| crystal | symmetry | case | functional | remark | electron affinity [eV] | expt. |
|---|---|---|---|---|---|---|
| F4Zr | P2_1/c | (010) facet, 2 F termination above ZrF, from the bulk band edges | HSE | - | 4.6 | - |
| GeHgSe | Pmn2_1 | (010) facet, Ge termination above Se, from the bulk band edges | HSE | - | 4.3 | - |
| ClLaO4S | P2_1/c | (100) facet, O termination above SO, from the bulk band edges | HSE | - | 2.9 | - |
| C32H28CaO14PbS4 | C2/m | (010) facet, 2 O (out of C2O2) termination above S (out of C2S), 2 H, 2 C (out of C2S), 2 C, 2 H, 2 C (out of C2O2) and 2 C, from the bulk band edges | HSE | - | 4.5 | - |
| Ba3In4O9 | R32 | (02-27) facet, Ba2In2O4 (out of Ba3In4O7) termination above O, from the bulk band edges | r²SCAN | - | 2.7 | - |
| Cl12Cs4SbTl | I4_1/amd | (110) facet, a half-occupied layer of Cl termination above 2 Cl, 2 Cs, TlSbCl4, 2 Cs, 2 Cl and 4 Cl, from the bulk band edges | HSE | - | 5.6 | - |
| As2CaO8Zr | I-4m2 | (100) facet, O termination above O and CaZrAs2O4, from the bulk band edges | HSE | - | 3.3 | - |
| AsInTeZn | R3m | (11-20) facet, AsInTeZn termination above AsInTeZn, from the bulk band edges | r2SCAN+rVV10 | - | 4.6 | - |
| BaC2N2S2 | C2/c | (11-1) facet, S termination above C, from the bulk band edges | HSE | - | 2.0 | - |
| GeIn2S4 | Pnma | (001) facet, S termination above S, from the bulk band edges | HSE | - | 4.8 | - |
| H5As3O10 | P-1 | (111) surface, ending in H over half a plane of O, half a plane of O and O, from the bulk band edges | HSE | - | 4.3 | - |
| LiCaUF8 | I-4 | (101) surface, ending in F over F and CaF, from the bulk band edges | HSE | - | 4.8 | - |
| spinel MgSc2Se4 | Fd-3m | (110) facet, a half-occupied layer of Se termination above a half-occupied layer of Sc, a half-occupied layer of Se and MgScSe2, from the bulk band edges | r²SCAN | - | 4.6 | - |
| Ta2O5 | Pbam | (021) surface, ending in O over TaO, from the bulk band edges | r²SCAN | - | 5.6 | Ta2O5 (phase not stated): electron affinity = 3.3 eV |
| minium (O4Pb3) | - | (110) facet, Pb termination above O, from the bulk band edges | r²SCAN | - | 3.5 | - |
| columbite-type MgNb2O6 | - | (100) facet, a half-occupied layer of Mg termination above O, from the bulk band edges | r²SCAN | - | 1.4 | - |
| Ruddlesden–Popper BaIn2La2O7 | - | (101) facet, LaO2 termination above InO, from the bulk band edges | r²SCAN | - | 0.6 | - |
| BeGeN2 | Pna2_1 | (010) facet, BeGeN2 termination above BeGeN2, from the bulk band edges | HSE | - | 1.9 | - |
| CaGe4O9 | C2 | (001) facet, O termination above Ge, from the bulk band edges | r²SCAN | - | 4.2 | - |
| BaBi2O6 | P-31m | (0001) surface, ending in half a plane of Ba over 3 O, from the bulk band edges | HSE | - | 3.2 | - |
| Li6NaO8RbSi2 | C2/m | (100) facet, Rb termination above 2 O, from the bulk band edges | r²SCAN | - | -1.6 | - |
| NdNbO4 | C2/c | (010) surface, ending in 2 O over Nd, from the bulk band edges | r²SCAN | 4f levels left out | 3.1 | - |
| TeZn | P6_422 | (10-10) facet, a half-occupied layer of Zn2Te2 termination above TeZn, from the bulk band edges | r2SCAN+rVV10 | - | 4.1 | TeZn (F-43m): electron affinity = 3.5 eV (300 K) |
| Cu2SO4 | Fddd | (001) surface, ending in CuO2 over S, from the bulk band edges | HSE | - | 3.0 | - |